Simulation summary

The (110) surface of Sr2CdSb2 (Cmc21) (9.1 Å film) was studied in DFT-HSE06, where its theoretical E_g equals 1.2 eV.
Within DFT-r2SCAN, the point defect Al_Ga in tetragonal GaNi₆W (P4/mmm, no. 123) (1 out of 4) is found to have a substitution energy E_sub of -0.5 eV.
tetragonal In₇Pd₂Sc (I4/mmm, no. 139) was studied in DFT-PBEsol, where its DOS near E_F (about ±0.2 eV) equals 0.320 states/eV per atom, its G_H equals 31.79 GPa, its polycrystalline Young's modulus (Hill) equals 84.22 GPa, its elastic constant C11 equals 126.1 GPa, its elastic constant C12 equals 44.54 GPa and its elastic constant C13 equals 64.52 GPa.
Within PET-OMat-S (machine-learned potential), Si substituting for Ga (next to 1 As and 3 P) in In4Ga2P3As3 (Pm) (1 in 4) is found to have a substitution energy E_sub of 1.0 eV.
Within DFT-HSE06, orthorhombic In₃Ag₁₃ (Amm2, no. 38) (remark: doubtful) is found to have a DOS near E_F (about ±0.4 eV) of 0.229 states/eV per atom.
a (1 0 0)-oriented tetragonal Pt₂MnTa surface (I4/mmm, no. 139) (3.9-Å-thick slab) was studied in BEEF-vdW, where its WF equals 4.9 eV.
Within DFT-HSE06, a (0 1 0)-oriented orthorhombic Ni₅Si surface (Cmmm, no. 65) (20.4-Å-thick slab) is found to have a net magnetization of 0.5 μ_B/atom.
The point defect Sb_Bi in rhombohedral Zr₂BiNaO₆ (R3, no. 146) (1 out of 4) was studied in DFT-r2SCAN, where its substitution energy E_sub equals 0.2 eV.